[r²SCAN+rVV10//rev-vdW-DF2] Ta(CH3)Cl2 adsorbed on Al-terminated Al3Ta(110) (remark: the same calculation in rev-vdW-DF2 missed its lab check): formation energy taking Ta(s), CH4(g), HCl(g) and H2(g) as the reference states = -2.23 eV
[DFT-HSE06] wurtzite gallium(III) nitride, copper on the gallium site, charge 0, spin 1, about Cs symmetry, nucleus: Ga with 4 N at 1.94 to 1.96 Å, 3.23 Å from the atom with the most spin (remark: the sign means little, as η is near 1): nuclear quadrupole coupling constant (NQCC) of gallium-69 = 4.43 MHz, nuclear quadrupole coupling asymmetry η = 0.92
[DFT-r2SCAN] amorphous InGaZnO4, Zn atom (bonded to 5 O; 3.47 Å from the defect) at interstitial H (charge -1; as a hydroxyl; nearest metals Zn at 2.5 Å, Zn at 2.6 Å, In at 2.6 Å, In at 2.8 Å and Ga at 2.9 Å) (remark: not checked against measurements; a learned potential made the glass; metals trap two of the electrons, and in HSE06 such forms are almost never as stable as charge +1; includes a lasting rearrangement of the glass; without the cell's charged background, about 0.2 eV higher per unit of positive charge; with the core hole its sign may differ): Zn 1s XPS binding energy shift (initial-state approximation) referenced to the mean of all Zn sites in the defect-free film = -0.61 eV, initial-state contribution to the Zn 1s binding energy shift, referenced to the same atom with no defect present = -0.17 eV
[ωB97M-V/SMD//B3LYP-D4] fifth transition state in the aqueous cleavage of the Si-N bond of Si(NH2)3-NHSi(CH3)3 (a cluster model of SiCN) by acid hydrolysis with H3O⁺, 3 further explicit waters, etchant at 1 mol/L, associative path; at this point: H transfer: WBI(Si–N_leaving) = 0.54, charge of the central Si in Knizia's intrinsic atomic orbital scheme = 1.74 e, q_IAO(leaving N) = -0.95 e
[DFT-r2SCAN] N_O defect in a-In-Zn-O (In/Zn = 1/2), n-type limit (EF at the CBM), ½N2 and ½O2 reservoirs, O site with pre-defect bonds Zn–O 1.92, 1.99, 2.06 Å and In–O 2.28 Å (remark: a learned potential made the glass; not checked against measurements, and a related check on crystals missed; one site in one model): E^f (q = +1) = 4.24 eV, E^f (q = -1) = 4.09 eV
[HSE06-D3(BJ)//r²SCAN+rVV10] amorphous Si3N4 with 4.3 NH2 and 4.3 NH per 100 Å² of surface, MoCl5 adsorbed on a full inhibitor layer of dichlorodimethylsilane (bound by SiMe2Cl2 + H* → SiC2H6Cl* + HCl; 2.6 per nm²), 1.16 nm² supercell (remark: not checked against measurements; its electronic state is in doubt; one patch of a glass that a learned potential made; the slab has a lower form): adsorption energy for molecular (undissociated) adsorption, negative if favorable = -0.58 eV
[HSE06 on r²SCAN+rVV10 geometries] slab model of the monoclinic ZrO2 (100) surface (P21/c, free-standing, 6 cation layers), NH3 uptake: 2 per 28 Å² per face (remark: not checked against measurements; sensitive to the arrangement of H; the k-mesh can miss a band edge): energy from the valence band maximum to the vacuum level (average of both surfaces) = 5.19 eV
[HSE06-D3(BJ)//r²SCAN+rVV10 with a ωB97M-V cluster correction] Ge(111) with a monolayer of H (one on each outermost Ge atom), etch step (*Ge)GeF3 + HF(g) → *GeH + GeF4(g) (HF breaking the last Ge-Ge back bond; once the site has reacted with 2 HF), 1.25 nm² surface cell (remark: r2SCAN+rVV10 missed its lab check on barriers; a barrierless path may exist; may include the relief of strain in an etched pit; other bonds change too): reverse activation barrier measured from an intermediate state = 0.93 eV
[RPBE//rev-vdW-DF2] the reaction CH2NH* → CHNH* + H* on Pt(111) (remark: not checked against measurements): ΔrE for separately adsorbed species = -0.23 eV
[r²SCAN-D4/SMD//B3LYP-D4 with 12 explicit outer waters] aqueous equilibrium [MoO3(OH)]⁻ + HF + H2O ⇌ [MoO3F(H2O)2]⁻ (remark: not checked against measurements, and ωB97M-V/SMD's mean absolute error on binding constants is 1.8 log units): logarithm of the equilibrium constant (log_10 K) at 25 °C = -0.5
[ωB97M-V//ωB97X-D3(BJ)] ion-pair production in the gas phase (e + C2F3Cl → CF2CCl⁺ + F⁻ + e), parent molecule: chlorotrifluoroethylene (remark: not checked against measurements; a ground state's spin is unsure): thermodynamic threshold (T = 0 K) = 11.08 eV
[DFT (LDA)] monoclinic (P21/c) Hf0.5Zr0.5O2 with Sn on 37.5% of the cation sites, stress-free, one quasi-random Sn12Hf10Zr10O64 cell (remark: not checked against measurements; the monoclinic phase is strongly distorted): orientationally averaged ε∞ = 4.98